1. decomposition of adsorbed cyclo[C(CH2)CCHCHCH] to adsorbed cyclo[C(CH)CCHCHCH] and adsorbed H on Si-terminated PtSi(011) (cell axes b < a < c): r2SCAN+rVV10//rev-vdW-DF2 (remark: not checked against measurements) ΔEr (each adsorbed species calculated separately) -0.25 eV
2. magnesium- and titanium-codoped wurtzite AlN, with 16.7% and 16.7% of cation sites occupied, respectively, (0001) film at 0% biaxial strain, one quasi-random Al32Mg8Ti8N48 cell: r2SCAN+rVV10 mean Born effective charge of Al, ⊥ c 2.64 e, average cc component of the Born effective charge tensor of Al 2.78 e, mean Born effective charge of Mg, ⊥ c 1.87 e, average cc component of the Born effective charge tensor of Mg 2.07 e, mean Born effective charge of Ti, ⊥ c 3.43 e, average cc component of the Born effective charge tensor of Ti 3.72 e
3. thermal ALD of Ru on Ru(0001) from Ru(CH2CHCHCH2)(PhEt), then (CH3)2NNH2, doses: 10 Pa for 2 s then 100 Pa for 10 s, with 5 s purges, PhEt: ethylbenzene: a mean-field microkinetic model on r2SCAN+rVV10//rev-vdW-DF2 (worse than guessing on published processes) (remark: this model missed its lab check; the precursor already loosens a ligand as it lands; the model has no sink for the precursor's carbon, so any that stays limits growth; no growth of Ru, with solid C favoured; that may be false, as this functional puts deposition too far uphill) net Ru GPC at 100 °C 0.00 atoms/nm², net Ru GPC at 200 °C 0.00 atoms/nm², net Ru GPC at 300 °C 0.00 atoms/nm², net Ru GPC at 400 °C 0.00 atoms/nm²
4. layered hexagonal phase of GaN with an antimony cation fraction of 8.33%, constrained to stay flat, stress-free, one quasi-random Ga44Sb4N48 cell: HSE06 on r2SCAN+rVV10 geometries (remark: not checked against measurements) energy referenced to the wurtzite polymorph 482.4 meV per formula unit
5. clean amorphous InGaZnO4 surface, Si atom (bonded to H and 3 C) of intact adsorbed SiHMe3, coverage 0.86 per nm²: r2SCAN ΔSCF on r2SCAN+rVV10 geometries (remark: not checked against measurements; one small patch, and a learned potential made the glass; at best metastable, as a reacted form is lower) core-level Si 2p3/2 binding-energy shift (relative to Si bonded to H and 3 C in gaseous SiHMe3) 0.66 eV, initial-state part of the Si 2p3/2 shift (relative to Si bonded to H and 3 C in gaseous SiHMe3) 1.89 eV, final-state (screening) part of the Si 2p3/2 shift (relative to Si bonded to H and 3 C in gaseous SiHMe3) -1.23 eV
6. gaseous SnH3(SiH3), name: trihydrido(silyl)tin: r2SCAN-D4//ωB97X-D3(BJ) (remark: not checked against measurements) vertical ionization potential 9.96 eV, adiabatic ionization potential 8.98 eV
7. aqueous [Ga(C6H5O)(H2O)5]²⁺, octahedral, singlet, ligand bound by 1 phenolic O; ligand, in any protonation state: phenolate: ωB97M-V/SMD//B3LYP-D4 with no outer waters E_HOMO -8.592 eV, LUMO energy (may be a diffuse state) 0.240 eV, implicit solvation energy -987.0 kJ/mol, molecular dipole moment referenced to the center of mass 20.17 D
8. the aqueous cleavage of the Si-N bond of SiF3-NHSiH3 (a cluster model of silicon nitride) by two HF, 3 further explicit waters, etchant at 1 mol/L, its parts already together, associative path: r2SCAN-D4/SMD//B3LYP-D4 (remark: this method missed its lab check) ΔG of the reactant complex vs. separated reactants (25 °C) 21.3 kJ/mol, G_rel of the Si–F bond-forming, H-transfer transition state TS1 (25 °C, zero at separated reactants) 22.8 kJ/mol, Gibbs free energy of the first intermediate (adduct) relative to the separated reactants at 25 °C 0.2 kJ/mol, relative Gibbs energy of the adduct INT2 (25 °C, separated reactants as zero) -20.4 kJ/mol, relative Gibbs energy of TS3 at 25 °C (Si-F bond formation and H transfer, separated reactants = 0) -14.0 kJ/mol, Gibbs energy ΔG at 25 °C of the third intermediate (an adduct) referenced to infinitely separated reactants -71.7 kJ/mol
9. non-crystalline SiO2 carrying 4.1 OH per nm² of surface, N atom (in C10H31N5Ta; bonded to 2 C and Ta; one of 4 alike) of reacted Ta(NMe2)5 (turned into C10H31N5Ta (with H from the slab, on O)), coverage 0.69 per nm²: r2SCAN ΔSCF on r2SCAN+rVV10 geometries (remark: its lab check passed, but had no case like this; one small patch, and a learned potential made the glass; the surface is metastable, as it has a lower form; other products may be lower) N 1s core-level binding energy (CLBE, from the surface's pre-adsorption vacuum level, aligned to one measured peak) 402.74 eV
10. 1T-hafnium disulfide in P-3m1, Ga_Hf: r2SCAN+rVV10 nearest-neighbor Ga-S distance (charge state +1) 2.26 Å, gallium displacement from the lattice site in the +1 charge state 0.88 Å, nearest-neighbor Ga-S distance (charge state -1) 2.48 Å, gallium displacement from the lattice site in the -1 charge state 0.01 Å
11. gas-phase reaction YCp2(iPr) → YCp2 + iPr: ωB97M-V//PBE0-D3(BJ) (remark: not checked against measurements) bond dissociation enthalpy at 298 K 263.2 kJ/mol, Gibbs free energy of reaction at 298 K and 1 bar 206 kJ/mol, Gibbs free energy of reaction at 500 K and 1 bar 165 kJ/mol, Gibbs free energy of reaction at 700 K and 1 bar 125 kJ/mol
12. bare Cu(111) surface, reaction Hf(NMe2)4 → C8H23HfN4* + H* (by C-H scission; Hf(NMe2)4 = tetrakis(dimethylamido)hafnium) at a full inhibitor layer of 3-hexyne (bound by hexyne → C6H9* + ½ H2; 2.7 per nm²), less one molecule per cell,, 1.48 nm² cell: r2SCAN+rVV10 (remark: an unconfirmed saddle; the inhibitors move aside, over an unknown barrier) Bader net atomic charge of the reacting Cu at the saddle point 0.08 e, Bader net atomic charge of the reacting C at the saddle point 0.54 e, Bader net atomic charge of the reacting H at the saddle point -0.27 e